formula & case & theory & remark & migration energy within the (0 0 1) plane [eV] \\
\hline
SiC & Ge migration by the vacancy mechanism, 4H, on Si's site, paired with a vacancy of Si, charge -2, unpaired electrons: 2 & DFT-r2SCAN & this method missed its lab check & 3.04 \\